Simulation summary

At the transition-state theory on rev-vdW-DF2//r²SCAN+rVV10 level, the etch step (*Si)SiF3 + H2O(g) → *SiH + SiF3(OH)(g) (H2O breaking the last Si-Si back bond; once the site has reacted with 2 HF) on mono-H-terminated Si(111), one H per top-layer Si (lateral cell area of 1.15 nm²) (remark: r2SCAN+rVV10 missed its lab check on barriers; a lower path may exist) shows a log10 of the rate of crossing the barrier in s⁻¹ (from the gas at 1 Torr, per free site, 25 °C) of -20.4, a log10 of the rate of crossing the barrier in s⁻¹ (from the gas at 1 Torr, per free site, 250 °C) of -10.6, a log10 of the rate of crossing the barrier in s⁻¹ (from the gas at 1 Torr, per free site, 600 °C) of -5.3, a log10 of the rate constant of crossing the barrier in s⁻¹ (from the adsorbed state, 25 °C) of -13.9 and a log10 of the rate constant of crossing the barrier in s⁻¹ (from the adsorbed state, 250 °C) of -3.3.